[r2SCAN] SrB₂O₃F₂ (space group P2₁): bulk modulus B = 97 GPa